Calculated properties

We ran r²SCAN on the (001) surface of Sc4Pd3Zn [P4/mmm] (ending in Sc over Pd, Sc, Pd, Sc and Zn and, on the other side, ending in Pd over Sc and Zn) and found that its averaged surface energy E<sub>surf</sub> is 1.66 J m-2 and its directionally averaged mean tensile surface stress f is 0.4 N/m.

When the (100) surface of Ca5Ga2Sb6 [Pbam] (ending in Ca (out of CaGa) over Ga (out of CaGa) and Sb, from the bulk band edges) is calculated with HSE, the valence band maximum below the vacuum level is 2.56 eV.

When interstitial H in O3-NaRhO2 [R-3m] is calculated with r2SCAN with HSE06 band edges, the number of unpaired electrons per defect of charge +1 is 0.00, the number of unpaired electrons per defect of charge 0 is 1 and the number of unpaired electrons per defect of charge -1 is 0.00.

When the (100) surface of AgMn4O8 [I4/m] (ending in Ag over O) is calculated with r²SCAN, the E<sub>vac</sub> − E<sub>F</sub> is 4.49 eV.

We ran r2SCAN with HSE06 band edges on As vacancy in α-BaZn2As2 [Pnma] (site 4c at 0.35 0.25 0.04, in the growth that favours it most) (remark: further charges may be stable) and found that its formation energy in the +3 charge state with the Fermi level at the valence band maximum is 2.02 eV, its formation energy in the +2 charge state with the Fermi level at the valence band maximum is 1.67 eV, its formation energy in the +1 charge state with the Fermi level at the valence band maximum is 1.48 eV, its formation energy in the -1 charge state with the Fermi level at the valence band maximum is 2.65 eV, its formation energy in the -2 charge state with the Fermi level at the valence band maximum is 3.27 eV and its formation energy in the -3 charge state with the Fermi level at the valence band maximum is 4.18 eV.

We ran r2SCAN+U on the (010) monoclinic VCsF<sub>4</sub> surface [P2/c] (terminated by Cs over Cs and 4 F) and found that its m<sub>loc</sub> of the uppermost V sites is 1.50 Bohr magnetons.

When the (0001) hcp Al surface (terminated by Al over Al) is calculated with r²SCAN, the E<sub>vac</sub> − E<sub>F</sub> is 4.05 eV. As measured, Al (α-Al, fcc, Fm-3m) has a work function of 4.28 eV.

When a dilute As solute in TiAl3 [I4/mmm] is calculated with r²SCAN (remark: it replaces Al; with a chemical potential of -0.34 eV for the replaced atom), the enthalpy of solution from the pure element is -0.28 eV.